hybrid DFT (HSE06) gives S substituting for Te in wurtzite CdTe in P63mc (1 in 18) a substitution energy E_sub of -0.15 eV. r2SCAN+SOC predicts that Zn replacing Ge (6-fold site) in Ta₁₀Ge₇ in P3̄1m, No. 162 (1 out of 14) has a substitution energy E_sub of 0.59 eV.